Sr2PbTiO6 (space group P21/c), (010) surface by r2SCAN meta-GGA → surface formation energy 0.95 J m-2
Ta4AlGd3O12 (space group Pm), (1 1 -1) surface plane by r2SCAN meta-GGA (remark: may be polar) → surface formation energy 1.59 J m-2
benitoite-type ZrBaSi3O9, (10-11) surface plane by r2SCAN meta-GGA → surface formation energy 1.50 J m-2
Ba5PrCoHf5O18 (space group R3), (10-14) surface, no spin by r2SCAN+rVV10 → surface formation energy 1.37 J m-2
NaGaGeSi2As2 (space group R3m), (0001) surface by r2SCAN+rVV10 → surface formation energy 0.54 J m-2
Cs2ZrO3 (space group Cmcm), (110) surface by r2SCAN+rVV10 → surface formation energy 0.44 J m-2
WSc6O12 (space group R-3), (01-15) surface plane by r2SCAN meta-GGA → surface formation energy 1.33 J m-2
Cu3K2Se3 (space group C2/m), (0 0 1) surface plane by r2SCAN+rVV10 → surface formation energy 0.38 J m-2